{"formula": "Na6CdBr2Cl6", "sg": "Fm-3m", "xc": "r²SCAN+rVV10", "average Bader charge of Na [e]": 0.88, "average Bader charge of Cd [e]": 1.21, "average Bader charge of Br [e]": -0.85, "average Bader charge of Cl [e]": -0.80}